Q: What does r²SCAN give for tetragonal NbPt in P4/mmm?
A: The lattice constant a is 2.804 Å, the lattice constant c is 4.108 Å, the density is 14.80 g/cm³ and the mean distance to the nearest neighbour is 2.804 Å.

Q: What does r²SCAN give for cubic VCo2Zn in Fm-3m?
A: The lattice constant a is 5.685 Å, the density is 8.468 g/cm³ and the mean distance to the nearest neighbour is 2.462 Å.

Task: estimate the r²SCAN result for rhombohedral Sr2AuO2Cl in R-3m.
Answer: lattice constant a 4.052 Å, lattice constant c 28.21 Å, density 5.461 g/cm³ and mean distance to the nearest neighbour 2.334 Å

Task: estimate the r²SCAN result for monoclinic Zn3AsBr3 in Pm.
Answer: lattice constant a 6.700 Å, lattice constant b 4.101 Å, lattice constant c 7.001 Å, density 4.409 g/cm³, mean distance to the nearest neighbour 2.434 Å and β of the conventional cell 90.64 °